Computed values

rock-salt NbC, (110) face, slab thickness = 7.9 Å by GGA-PBE -> work function 3.75 eV; vs measured: NbC (Fm-3m): work function = 4.02 eV (298 K)
α-GaF$_{3}$ by PBE+U -> calculated widest gap near the Fermi level 4.461 eV, calculated gap between filled and empty levels 4.461 eV; vs measured: band gap = 9.6 eV (rhombohedral)
Sn2SiGe3 [Cm] by GGA-PBEsol (remark: doubtful) -> shear modulus (Hill average) 37.14 GPa, Young's modulus (Hill average) 92.56 GPa, Poisson's ratio (Hill average) 0.246, Vickers hardness (empirical estimate) 5.608 GPa, longitudinal speed of sound in a polycrystal 4.633 km/s, transverse speed of sound in a polycrystal 2.688 km/s
B2 NiAl by GGA-PBEsol -> density of states within about 0.4 eV of the Fermi level 0.428 states/eV per atom
Hf$_{5}$CN$_{4}$ [I4/m], H$_\text{i}^{0}$, 30-atom host supercell by GGA-PBE -> density of states within about 0.4 eV of the Fermi level 0.271 states/eV per atom
ordered Sn$_{0.625}$Si$_{0.375}$ [P-43m] by B3PW91 -> calculated band gap 0.84 eV
BN [P-6m2], sheet, 1 layer by revPBE -> electron affinity 1.09 eV; vs measured: BN (cubic, F-43m): electron affinity = -0.3 eV
Sn$_{3}$Si$_{8}$Ge [P31m] by GGA-PBEsol -> volume 23.5 Å³/atom
1T-TiS$_{2}$ [P-3m1], V$_\text{Ti}^{0}$, +3% biaxial strain in the (0001) plane, 27-atom supercell by PBE+D3(BJ) -> density of states within about 0.4 eV of the Fermi level 0.406 states/eV per atom
BiSb5Te9 [Cm], sheet, 1 layer by PBE+D4 -> electron affinity 4.29 eV
LiYCu$_{4}$ [F-43m] by vdW-DF -> density of states within about 0.4 eV of the Fermi level 0.500 states/eV per atom
HfS$_{2}$ [I-42d], (110) face, slab thickness = 5.8 Å by GGA-PBE (remark: doubtful: the cells may differ in a second way, such as a distortion that only some of them made, so their differences needn't come from the stated change) -> electron affinity 4.62 eV
TiRuO$_{4}$ [Cmmm], (010) face, slab thickness = 13.3 Å by GGA-PBE -> work function 5.88 eV
MgSiO3 [C2/m], (100) surface, 6.3 Å film by GGA-PBE -> electron affinity 2.90 eV
Fe2GeSi [P21] by GGA-PBE -> energy of formation -0.27 eV/atom
ordered PbS$_{0.5}$Se$_{0.5}$ [R-3m], (11-20) face, slab thickness = 8.6 Å by GGA-PBEsol -> ionization energy 4.73 eV
NbSe2 [P63/mmc] by vdW-DF-C09 -> density of states within about 0.2 eV of the Fermi level 0.935 states/eV per atom
Bi2OS2, sheet by PBEsol+D3(BJ) (remark: doubtful: it includes the strain energy of another functional's geometry) -> energy of formation -0.54 eV/atom
TiNi$_{2}$Al [Fm-3m], V$_\text{Ni}^{0}$, 32-site supercell, all Δμ = 0 relative to the elemental phases by r²SCAN (remark: doubtful: it includes the strain energy of another functional's geometry) -> defect formation energy 1.43 eV
hexagonal KSn₂AsBr₂ [P-6m2], neutral point defect V(Br), 24 atoms per supercell, pure elements as reference by PET-OMat-S (machine-learned potential) -> defect formation energy 2.12 eV
MoSSe [Cm], isolated sheet, 1L nanosheet by MACE-MPA-0+D3(BJ) (machine-learned potential) -> energy of formation -0.74 eV/atom
NiAs-type VP, (11-20) face, slab thickness = 12.4 Å by rev-vdW-DF2 -> work function 4.69 eV
K2PtCl6-type Rb$_{2}$WCl$_{6}$, (111) face, slab thickness = 11.4 Å by r²SCAN+rVV10 -> calculated band gap 0.00 eV
BaTaO$_{3}$ [Pm-3m], V$_\text{Ta}^{0}$, 35-site supercell, all Δμ = 0 relative to the elemental phases by r²SCAN (remark: doubtful: it includes the strain energy of another functional's geometry) -> defect formation energy 0.31 eV
HfTaNbC$_{3}$ [I4mm], (110) face, slab thickness = 9.0 Å by GGA-PBEsol (remark: doubtful) -> work function 3.52 eV
ordered Ga$_{0.25}$Al$_{0.75}$As [P-3m1], (11-20) face, slab thickness = 3.7 Å by r²SCAN -> density of states within about 0.2 eV of the Fermi level 0.308 states/eV per atom
ordered In$_{0.5}$Al$_{0.25}$Ga$_{0.25}$As$_{0.75}$Sb$_{0.25}$ [Pm], As$_\text{In}^{0}$ (next to 2 As and 2 Sb), 32-atom host supercell by r²SCAN -> mean outward shift of the defect site's first shell of neighbours -0.020 Å, largest shift of a host atom 0.089 Å
ordered Zn$_{2}$Sn$_{0.5}$Si$_{0.5}$O$_{4}$ [F-43m] by r²SCAN -> mean electron mass 0.27 m_e
SrLaI$_{4}$ [C2/c], (001) face, slab thickness = 6.2 Å by GGA-PBEsol -> calculated smallest direct gap 0.469 eV
Bi$_{2}$InSbTe$_{6}$ [Cm], isolated sheet, 1L nanosheet by r²SCAN+D3(BJ) -> mean distance to the nearest neighbour 2.996 Å, height between the outermost atoms 7.435 Å, lattice constant a 4.318 Å, lattice constant b 7.482 Å
NbV5Ga2 [P-4m2] by GGA-PBEsol (remark: doubtful: it includes the strain energy of another functional's geometry) -> energy of mixing from V3Ga and Nb3Ga in the Pm-3n structure 21.97 meV/atom
SrCa₂AsBr₃ [P4/mmm] by GGA-PBEsol -> bulk modulus 36 GPa